AuAl (Fd-3m, No. 227)
functional: LDA
D(E) averaged from about 0.2 eV below to about 0.2 eV above E_F: 0.516 states/eV per atom
average Fermi velocity: 8.179 10⁵ m/s

SrHfO3 (R3m)
functional: GW (G0W0@PBE)
calculated energy gap: 5.45 eV
lab value: SrHfO3 (cubic perovskite, Pm-3m): band gap = 6.1 eV

TiSTe, sheet, -2% biaxial strain in its plane
functional: PBE
lowest zone-centre optic mode frequency (negative when imaginary): 116.1 cm⁻¹

beta-CoAl
functional: PBE+SOC
cell volume per atom: 11.6 Å3/atom

MnAl2Te4 (Fmm2, No. 42), -1.6% biaxial strain in the (001) plane
functional: PBEsol
cell volume per atom: 29.7 Å3/atom

CsFeS2 (Immm), +3% biaxial strain in the (001) plane
functional: PBEsol
calculated energy gap: 0.66 eV

Li2TaNbO6 (C2, No. 5)
functional: PBE
remark: doubtful
directional harmonic mean hole mass ⟨1/m_h*⟩⁻¹: 1.432 mₑ

Mg2GeSnO6 (Cc, No. 9), +1.5% biaxial strain in the (100) plane
functional: PBE
cell volume per atom: 13.5 Å3/atom

Pb2Mn2Si2O9 (C222_1, No. 20)
functional: PBE+U
a: 7.440 angstrom
b-axis lattice constant: 10.32 angstrom
c: 11.31 angstrom

HfSiS (P4/nmm, No. 129), +2% biaxial strain in the (001) plane
functional: PBE
lowest zone-centre optic mode frequency (negative when imaginary): 90.50 cm⁻¹

ScLuAl2O6 (P-3m1, No. 164)
functional: AM05
remark: doubtful: it includes the strain energy of another functional's geometry
formation enthalpy: -3.25 eV/atom

Co3NiSi4 (R3), +3% biaxial strain in the (0001) plane, other dimensions held
functional: PBE
calculated energy gap: 0.00 eV

BaSnO2 (P4/nmm, No. 129)
functional: GW (G0W0@PBE)
calculated lowest direct bandgap: 3.010 eV

In2GaAlS6 (R3, No. 146)
functional: r²SCAN
formation enthalpy: -0.85 eV/atom

HfZr3Ti2N6 (P-3m1, No. 164), +3% uniaxial strain along [11-20]
functional: PBEsol
cell volume per atom: 11.1 Å3/atom

Al5GaP6 (P31m), -0.8% biaxial strain in the (0001) plane
functional: GFN1-xTB (tight binding)
lowest zone-centre optic mode frequency (negative when imaginary): 87.00 cm⁻¹

Ba3ZrSn2O9 (P4/mmm, No. 123), -0.5% uniaxial strain along [001]
functional: PBEsol
average strain perpendicular to the loading direction: 0.114 %

Nb2O5 (P2/m, No. 10)
functional: MACE-MPA-0 (machine-learned potential)
remark: doubtful
formation enthalpy: -2.72 eV/atom
lab value: formation enthalpy = -454 kcal/mol, or -2.812 eV/atom (high-temperature form, 298 K)

SiSH2 (P4/mmm)
functional: WC
D(E) averaged from about 0.2 eV below to about 0.2 eV above E_F: 0.226 states/eV per atom
average Fermi velocity: 4.245 10⁵ m/s

marcasite-type RuAs2
functional: GW (G0W0@PBE)
calculated energy gap: 0.81 eV
lab value: optical gap = 0.8 eV (powder, 295 K, approximate, diffuse reflectance)

β-quartz GeO2 (P6222)
functional: PBE
effective mass of electrons: 0.38 mₑ

Mo4SSe7 (P3m1), +1% biaxial strain in the (0001) plane, other dimensions held
functional: GFN1-xTB (tight binding)
remark: doubtful: it relaxed to a cell whose proportions differ from the given one's by over 8%
directional harmonic mean hole mass ⟨1/m_h*⟩⁻¹: 1.416 mₑ
E_strained − E_unstrained: 1.987 meV atom⁻¹
⟨σ_∥⟩ (tension positive): 1.551 GPa

InGaS2, atomically thin sheet, +0.5% biaxial strain in its plane
functional: r²SCAN
directional harmonic mean hole mass ⟨1/m_h*⟩⁻¹: 2.897 mₑ
E_strained − E_unstrained: 0.254 meV atom⁻¹
average in-plane stress (tensile positive): 0.483 N/m

Ga3AlP3As (Cm, No. 8), +2.4% biaxial strain in the (001) plane, other dimensions held
functional: PBE
mean distance to the closest neighbouring atom: 2.431 angstrom
distance from aluminum to the closest atom in its first coordination shell: 2.413 angstrom
longest Al bond length in the first coordination shell: 2.498 angstrom

LiBiSeTe (Pmn2_1, No. 31), +1% uniaxial strain along [001]
functional: PBE0@PBE
calculated lowest direct bandgap: 2.109 eV

ZnCdTe2 (P-4m2, No. 115)
functional: PET-MAD-S 1.6 (machine-learned potential)
remark: without LO-TO splitting
top zone-centre optical mode: 172 cm⁻¹

MoSiC2 (P-4m2, No. 115), +3% biaxial strain in the (001) plane, other dimensions held
functional: PBEsol
calculated energy gap: 0.00 eV

WSnS4 (I-4, No. 82)
functional: PBEsol
cell volume per atom: 27.2 Å3/atom

SnSi5C3Ge3 (P3m1, No. 156)
functional: PBEsol
D(E) averaged from about 0.4 eV below to about 0.4 eV above E_F: 0.142 states/eV per atom

NaLi3H4 (Pmmm, No. 47), +0.75% biaxial strain in the (100) plane
functional: PBE
lowest zone-centre optic mode frequency (negative when imaginary): 161.3 cm⁻¹
mean electronic dielectric constant ε_∞: 3.815
long-wavelength refractive index n_∞ averaged over polarisation directions: 1.953

InAlAsBi (Pmm2, No. 25), -3% biaxial strain in the (100) plane, other dimensions held
functional: PBEsol
calculated energy gap: 0.00 eV

SiC (R-3m)
functional: PBEsol
single-crystal elastic constant C33: 501.4 GPa
single-crystal elastic constant C44: 116.5 GPa
Voigt-Reuss-Hill Poisson ratio ν_VRH: 0.182
polycrystalline P-wave velocity: 11.65 km/s
v_t (polycrystal): 7.266 km/s
Debye characteristic temperature from elastic data: 1074 K
lab value: SiC (3C, F-43m): Debye temperature = 1200 K (quoted as acoustic-phonon Debye temperature, approximate); SiC (phase not stated): Poisson's ratio = 0.17 (ceramic grade SiC-1), longitudinal speed of sound = 12 km/s (ceramic, 298 K, hot-pressed), transverse speed of sound = 7640 m/s (ceramic, density 3.1 g/cm3, acoustic microscopy pulse echo)